Simulation summary

PBE0-D3(BJ)//ωB97X-D3(BJ) run on gas-phase dissociative ionization e⁻ + InMe(OEt) → InMe⁺ + OEt + 2 e⁻ (remark: not checked against measurements; a structure keeps a stray imaginary mode) finished: reaction threshold energy from thermochemistry at 0 K = 9.03 eV
CCSD(T)//ωB97X-D3(BJ) run on the gas-phase dissociative electron attachment e⁻ + SnF2Cl → SnFCl⁻ + F (remark: not checked against measurements) finished: reaction threshold energy from thermochemistry at 0 K = 1.40 eV
CCSD(T)//ωB97X-D3(BJ) run on the gas-phase dissociative electron attachment e⁻ + RuCl3(OH) → RuCl3 + OH⁻ (remark: not checked against measurements; some of this molecule's thresholds have a large triples correction) finished: reaction threshold energy from thermochemistry at 0 K = 0.88 eV
PBE0-D3(BJ)//ωB97X-D3(BJ) run on electron-impact cracking of RuFCl2 gas to RuCl2⁺ + F + 2e⁻ (remark: not checked against measurements) finished: reaction threshold energy from thermochemistry at 0 K = 12.92 eV
r2SCAN-D4//ωB97X-D3(BJ) run on gas-phase dissociative ionization e⁻ + MoCl2(OMe) → MoCl2⁺ + OCH3 + 2 e⁻ (remark: not checked against measurements) finished: reaction threshold energy from thermochemistry at 0 K = 12.30 eV
B2GP-PLYP-D3(BJ)//ωB97X-D3(BJ) run on gas-phase dissociative ionization e⁻ + Mo(CNMe) → Mo + CNMe⁺ + 2 e⁻, CNMe: methyl isocyanide (remark: not checked against measurements; a ground state's spin is unsure; spin-contaminated) finished: reaction threshold energy from thermochemistry at 0 K = 11.89 eV
B2GP-PLYP-D3(BJ)//ωB97X-D3(BJ) run on CBr⁻ formation from gaseous BrCN by electron-induced ion-pair dissociation with loss of N⁺, parent molecule: cyanogen bromide (remark: not checked against measurements) finished: reaction threshold energy from thermochemistry at 0 K = 21.10 eV
CCSD(T)//ωB97X-D3(BJ) run on gas-phase dissociative electron attachment e⁻ + Mo(allyl)(CO) → Mo(CO) + allyl⁻ (remark: not checked against measurements; some of this molecule's thresholds have a large triples correction; a ground state's spin is unsure) finished: reaction threshold energy from thermochemistry at 0 K = 2.65 eV
PBE0-D3(BJ)//ωB97X-D3(BJ) run on gas-phase dissociative ionization e⁻ + GaMe2(O2CH) → GaMe(O2CH)⁺ + CH3 + 2 e⁻ (remark: not checked against measurements) finished: reaction threshold energy from thermochemistry at 0 K = 9.93 eV
PBE0-D3(BJ)//ωB97X-D3(BJ) run on reaction Bi(NH2)2(g) + e⁻ → Bi(NH2)(g) + NH2⁺(g) + 2e⁻ (remark: not checked against measurements) finished: reaction threshold energy from thermochemistry at 0 K = 13.02 eV
r2SCAN-D4//ωB97X-D3(BJ) run on the gas-phase dissociative ionization e⁻ + AlMe2(SiH3) → AlMe(SiH3) + CH3⁺ + 2 e⁻ (remark: not checked against measurements) finished: reaction threshold energy from thermochemistry at 0 K = 13.32 eV
B2GP-PLYP-D3(BJ)//ωB97X-D3(BJ) run on the gas-phase dissociative ionization e⁻ + YCl2Br → YCl2⁺ + Br + 2 e⁻ (remark: not checked against measurements) finished: reaction threshold energy from thermochemistry at 0 K = 11.24 eV
B2GP-PLYP-D3(BJ)//ωB97X-D3(BJ) run on polar dissociation of an isolated HfHF3 molecule to HfHF2⁺ and F⁻ by electron impact (remark: not checked against measurements) finished: reaction threshold energy from thermochemistry at 0 K = 11.47 eV
B2GP-PLYP-D3(BJ)//ωB97X-D3(BJ) run on gas-phase dissociative electron attachment e⁻ + SeCl(NEtMe) → SeCl + NEtMe⁻ (remark: not checked against measurements) finished: reaction threshold energy from thermochemistry at 0 K = 1.78 eV
B2GP-PLYP-D3(BJ)//ωB97X-D3(BJ) run on the gas-phase ion-pair formation e⁻ + CoCl2(NH3) → CoCl2⁻ + NH3⁺ + e⁻ (remark: not checked against measurements; spin-contaminated) finished: reaction threshold energy from thermochemistry at 0 K = 8.45 eV
PBE0-D3(BJ)//ωB97X-D3(BJ) run on reaction B(OH2)(g) + e⁻ → B(g) + H2O⁺(g) + 2e⁻ (remark: not checked against measurements; the neutral has a lower form) finished: reaction threshold energy from thermochemistry at 0 K = 12.76 eV
PBE0-D3(BJ)//ωB97X-D3(BJ) run on gas-phase dissociative ionization e⁻ + nBuSH → CH3CH2CH2CHSH⁺ + H + 2 e⁻, parent molecule: 1-butanethiol (remark: not checked against measurements) finished: reaction threshold energy from thermochemistry at 0 K = 10.54 eV
r2SCAN-D4//ωB97X-D3(BJ) run on gas-phase TaO⁺ production via e⁻ + TaO(OH) → TaO⁺ + OH + 2e⁻ (remark: not checked against measurements) finished: reaction threshold energy from thermochemistry at 0 K = 12.92 eV
PBE0-D3(BJ)//ωB97X-D3(BJ) run on gas-phase dissociative electron attachment e⁻ + Rh(allyl)(CO)2 → Rh(CO)2 + allyl⁻ (remark: not checked against measurements) finished: reaction threshold energy from thermochemistry at 0 K = 2.77 eV
ωB97M-V//ωB97X-D3(BJ) run on the gas-phase ion-pair formation e⁻ + Ru(CO)4(thf) → Ru(CO)4⁻ + THF⁺ + e⁻, thf: tetrahydrofuran (remark: not checked against measurements) finished: reaction threshold energy from thermochemistry at 0 K = 8.18 eV
r2SCAN-D4//ωB97X-D3(BJ) run on gas-phase dissociative electron attachment e⁻ + triaz → (CH3)2CHNNN + iPr⁻, parent molecule: the neutral radical of the 1,3-diisopropyltriazenido ligand (remark: not checked against measurements) finished: reaction threshold energy from thermochemistry at 0 K = 0.96 eV
r2SCAN-D4//ωB97X-D3(BJ) run on gas-phase dissociative ionization e⁻ + OMCTS → C7H21O4Si4 (SMILES C[Si]1O[Si](C)(C)O[Si](C)(C)O[Si](C)(C)O1) + CH3⁺ + 2 e⁻, parent molecule: octamethylcyclotetrasiloxane (remark: not checked against measurements) finished: reaction threshold energy from thermochemistry at 0 K = 13.93 eV
r2SCAN-D4//ωB97X-D3(BJ) run on Se⁺ + F⁻ ion-pair channel in gas-phase electron–SeF collisions (remark: not checked against measurements) finished: reaction threshold energy from thermochemistry at 0 K = 9.98 eV
ωB97M-V//ωB97X-D3(BJ) run on reaction TiF2(NH2)(g) + e⁻ → TiF(NH2)(g) + F⁻(g) (remark: not checked against measurements) finished: reaction threshold energy from thermochemistry at 0 K = 3.13 eV